Simulation summary

trigonal Zn2Al7 (space group P-31m)
functional: r2SCAN
average interband contribution to Im(ε) in the 800–2500 nm range: 49

monoclinic La3Ni2Si4 (space group C2/m)
functional: r2SCAN
average interband contribution to Im(ε) in the 800–2500 nm range: 32

tetragonal PdPtCu (space group I4mm)
functional: r2SCAN
average interband contribution to Im(ε) in the 800–2500 nm range: 47

Hf2Rh3Zn2 (space group C2/m)
functional: r2SCAN
average interband contribution to Im(ε) in the 800–2500 nm range: 27

tetragonal MgIr4Ga3 (space group P4/mmm)
functional: r2SCAN
average interband contribution to Im(ε) in the 800–2500 nm range: 17

trigonal CoNi2Sb6 (space group P-31m)
functional: r2SCAN
average interband contribution to Im(ε) in the 800–2500 nm range: 28

tetragonal CaCuGaGe2 (space group I-4m2)
functional: r2SCAN
average interband contribution to Im(ε) in the 800–2500 nm range: 25

tetragonal MgAu4 (space group I4/m)
functional: r2SCAN
average interband contribution to Im(ε) in the 800–2500 nm range: 28

orthorhombic Zr4CO (space group Pnc2)
functional: r2SCAN
average interband contribution to Im(ε) in the 800–2500 nm range: 32

tetragonal MnFe2NiN (space group P4/mmm)
functional: r2SCAN
average interband contribution to Im(ε) in the 800–2500 nm range: 27

h-ScRuSi
functional: r2SCAN
average interband contribution to Im(ε) in the 800–2500 nm range: 18

Ni4RhCu4 (space group I4/mmm)
functional: r2SCAN
average interband contribution to Im(ε) in the 800–2500 nm range: 48

tetragonal CaScAu4 (space group P4/mmm)
functional: r2SCAN
average interband contribution to Im(ε) in the 800–2500 nm range: 17

tetragonal Mg6ZnIn (space group P4/mmm)
functional: r2SCAN
average interband contribution to Im(ε) in the 800–2500 nm range: 52

PdPt2Cu (space group Imma)
functional: r2SCAN
average interband contribution to Im(ε) in the 800–2500 nm range: 46

Ti8FeNi3 (space group P4/mmm)
functional: r2SCAN
average interband contribution to Im(ε) in the 800–2500 nm range: 42

tetragonal Sc2Ir5InB2 (space group P4/mbm)
functional: r2SCAN
average interband contribution to Im(ε) in the 800–2500 nm range: 24

tetragonal Zr3S (space group I-4)
functional: r2SCAN
average interband contribution to Im(ε) in the 800–2500 nm range: 45

orthorhombic VRh (space group Cmmm)
functional: r2SCAN
average interband contribution to Im(ε) in the 800–2500 nm range: 47

NdZnIn (space group P63/mmc)
functional: r2SCAN
average interband contribution to Im(ε) in the 800–2500 nm range: 28

orthorhombic SrPt5Au7 (space group Imm2)
functional: r2SCAN
average interband contribution to Im(ε) in the 800–2500 nm range: 42

tetragonal V4WMn5 (space group P4/mmm)
functional: r2SCAN
average interband contribution to Im(ε) in the 800–2500 nm range: 32

trigonal U2N2S (space group P-3m1)
functional: r2SCAN
average interband contribution to Im(ε) in the 800–2500 nm range: 13

ScZrGa2 (space group Amm2)
functional: r2SCAN
average interband contribution to Im(ε) in the 800–2500 nm range: 28

monoclinic Y3Zn4Sn2 (space group C2/m)
functional: r2SCAN
average interband contribution to Im(ε) in the 800–2500 nm range: 25

rhombohedral BaIr3Si7 (space group R-3c)
functional: r2SCAN
average interband contribution to Im(ε) in the 800–2500 nm range: 16

monoclinic ordered LaHf0.5Zr0.5P2 (space group P2/m)
functional: r2SCAN
average interband contribution to Im(ε) in the 800–2500 nm range: 7.4

tetragonal ordered LaRh2Ga1.5Al0.5 (space group P-4m2)
functional: r2SCAN
average interband contribution to Im(ε) in the 800–2500 nm range: 40

ScGeTe3 (space group P21/m)
functional: r2SCAN+rVV10
average interband contribution to Im(ε) in the 800–2500 nm range: 13

Sr2RhAu (space group P21/m)
functional: r2SCAN
average interband contribution to Im(ε) in the 800–2500 nm range: 26

tetragonal Mn2NiRhN (space group P4/mmm)
functional: r2SCAN
average interband contribution to Im(ε) in the 800–2500 nm range: 39

tetragonal V3Cr2Al (space group P4/mmm)
functional: r2SCAN
average interband contribution to Im(ε) in the 800–2500 nm range: 32